With ωB97M-V//ωB97X-D3(BJ), we obtain for gaseous TiH4 (name: titanium tetrahydride) (remark: not checked against measurements; unsure, as CCSD(T) disagrees; spin-contaminated) an adiabatic ionization potential with rearrangement of the cation of 7.27 eV.

With r2SCAN-D4//ωB97X-D3(BJ), we obtain for gaseous AlHI (name: hydridoiodoaluminium) an adiabatic IP of 7.27 eV.

Calculations on gaseous CoCl(PH3) (name: chloro(phosphine)cobalt) with ωB97M-V//ωB97X-D3(BJ) (remark: not checked against measurements) yield an adiabatic IP of 7.69 eV.

Calculations on gaseous MePO3H2 (name: methylphosphonic acid) with CCSD(T)//ωB97X-D3(BJ) (remark: not checked against measurements) yield an adiabatic IP of 10.29 eV.

With ωB97M-V//ωB97X-D3(BJ), we obtain for gaseous SiN (name: silicon mononitride) an adiabatic IP of 9.75 eV and an EA_adiab of 2.80 eV.

Calculations on gaseous CH3CH2CH2CO2 with ωB97M-V//ωB97X-D3(BJ) (remark: not checked against measurements) yield an IP_ad (cation is a complex of weakly interacting fragments) of 6.18 eV.

Calculations on gaseous pyrazole with r2SCAN-D4//ωB97X-D3(BJ) yield an adiabatic IP of 9.12 eV.

With r2SCAN-D4//ωB97X-D3(BJ), we obtain for gaseous SiH2Cl2 (name: dichlorosilane (DCS)) an adiabatic IP of 11.02 eV.